DFT results

Compound  Space group  Method  Calculated least direct gap [eV]  Calculated band gap with spin-orbit coupling [eV]  measured
GeSe<sub>2</sub>  P4<sub>2</sub>/nmc, tetragonal  HSE06  1.28  1.09  GeSe2 (P21/c): band gap 2.5 eV (crystalline); GeSe2 (amorphous, glass): optical gap 2.24 eV (approximate)